Simulation summary

CHCHC adsorbed on Al-terminated RuAl(100) was studied in rev-vdW-DF2, where its nearest-neighbour C_ads–Al_surf distance equals 1.95 Å, its nearest-neighbour C_ads–Ru_surf distance equals 2.52 Å, its C–C bond length in the adsorbate equals 1.40 Å and its d_C–H of the adsorbed species equals 1.10 Å.